{"compound": "BaRhPtIn2", "space_group": "P4/nmm", "system": "(100)-oriented surface, 4.6 Å film", "method": "DFT-r2SCAN", "surface energy [J/m2]": 0.81}
{"compound": "ordered Hg0.5Zn0.5Se", "space_group": "Cm", "system": "(010)-oriented surface, 6.2 Å film", "method": "r²SCAN+rVV10", "remark": "doubtful: it includes the strain energy of another functional's geometry", "surface energy [J/m2]": 0.43}
{"compound": "TaCu2Al", "space_group": "P4/mmm", "system": "(110)-oriented surface, 6.1 Å film", "method": "r²SCAN+SOC", "surface energy [J/m2]": 2.01}
{"compound": "NbMo3", "space_group": "Fm-3m", "system": "(110)-oriented surface, 11.2 Å film", "method": "DFT-PBEsol", "surface energy [J/m2]": 3.04}